Simulation summary

formula & space group & method & volume [Å³ per atom] \\
\hline
monoclinic Ga$_{4}$Pt$_{2}$Sr$_{3}$ & C2/m, no. 12 & r²SCAN & 25 \\
monoclinic LuIO$_{3}$F$_{2}$ & C2, no. 5 & r²SCAN & 13 \\
Tl2VSe2F & P21/m & r²SCAN & 23 \\
tetragonal ZnTi$_{5}$Sb$_{2}$ & I4/mcm, no. 140 & r²SCAN & 18 \\